With r²SCAN, we obtain for La<sub>3</sub>Cu<sub>8</sub>Ga<sub>3</sub> [C2/m] a Fermi-level density of states of 0.51 per eV per atom. Calculations on La<sub>4</sub>RuCu [C2/c] with r²SCAN yield a perceptual lightness L* of 76, a color coordinate a* of -1, a color parameter b* of 3 and a C* of 4. With r²SCAN, we obtain for SrMg<sub>6</sub>Cu<sub>6</sub> [Immm] an unscreened Drude ħω_p of 5.44 eV, an unscreened plasma energy (minimum over polarisation directions) of 5.25 eV, a lowest-energy plasmon of 10.92 eV, a localised surface plasmon Q factor (−ε<sub>1</sub>/ε<sub>2</sub>) for 633 nm light of 2.5, a solar energy absorption of an opaque layer of 19 % and a luminous transmittance of a 10 nm thick film of 43 %. Calculations on NiRuIr [Ama2] with r²SCAN yield a mean Bader basin volume V<sub>Bader</sub> of Ni of 9.9 Å^3, a mean Bader basin volume V<sub>Bader</sub> of Ru of 13.2 Å^3 and a mean Bader basin volume V<sub>Bader</sub> of Ir of 15.3 Å^3.